DFT results

Task: estimate the a learned potential, Reuss's bound at 300 K, on a structure that the potential relaxed and DFT didn't result for Cu$_{4}$AsP [P4/mmm, no. 123].
Answer: Reuss bulk modulus at 300 K by a learned potential 115.1 GPa

Task: estimate the r²SCAN result for GeOsS [Pmn2$_{1}$, no. 31].
Answer: electronic permittivity 16.65, lowest optical vibration at Γ 111 cm⁻¹ and highest vibration at Γ, with the longitudinal shift 451 cm⁻¹

Q: What does r2SCAN+rVV10 give for 2Ha-TaSe$_{2}$?
A: The density is 8.43 g/cm³.
Experiment gives it a density of 8.669 g/cm³ (2H).

Q: What does r2SCAN+D4 give for YAs2O4Cl [P2/c]?
A: The calculated band gap is 3.55 eV.